First-principles data

bare Si(100), with buckled dimers (p(2×2)), surface Si atom (bonded to 3 Si, and to Br of the adsorbate; 0.3 Å below the adsorbate-free surface's top heavy atom; one of 2 alike) beside reacted Br2 (split into 2 × Br (on Si)), coverage 0.85 per nm² by r2SCAN ΔSCF on r2SCAN+rVV10 geometries (remark: its lab check passed, but had no case like this; other products may be lower) → Si 2p3/2 core-electron binding energy (CEBE) from the adsorbate-free substrate's vacuum level on a scale anchored to one measured line 104.95 eV, Si 2p3/2 CLS relative to the substrate component 0.70 eV, Si 2p3/2 core-level shift excluding final-state screening, relative to the same line of the substrate 0.54 eV, final-state contribution to the Si 2p3/2 core-level shift relative to the substrate peak 0.16 eV
non-crystalline SiO₂ carrying 4.1 Si-CH₃ terminations per nm² of surface, surface Si atom (bonded to 3 O, and to O of the adsorbate; 1.2 Å below the adsorbate-free surface's top heavy atom) beside reacted RuO4 (turned into CH3O4Ru (with CH3 from the slab, on Si)), coverage 0.69 × 10¹⁴ cm⁻² by HSE06 ΔSCF on r2SCAN+rVV10 geometries (remark: its lab check passed, but had no case like this; one small patch, and a learned potential made the glass; other products may be lower) → Si 2p3/2 core-electron binding energy (CEBE) from the adsorbate-free substrate's vacuum level on a scale anchored to one measured line 107.94 eV, Si 2p3/2 CLS relative to the substrate component -0.17 eV